Computed values

[DFT (PBEsol)] Ag2CeYSe4 (C2/m), (100) slab, 18.5 Å film: largest atomic spin magnetic moment = 0.937 μ_B
[DFT-LDA] BiSb3SeTe5, neutral V_Te (site 2 of 5) in a sheet, 20-atom cell (remark: doubtful): VBM depth below vacuum = 4.84 eV